DFT results

orthorhombic MoWN2 [Pmma], under biaxial strain of +2.4% in the (010) plane
functional: PBE
mean in-plane stress, positive in tension: 16.63 GPa

orthorhombic In2Ag8AuSb [Amm2], under biaxial strain of -1.6% in the (001) plane
functional: MACE-MPA-0 (machine-learned potential)
volume: 19.4 Å³/atom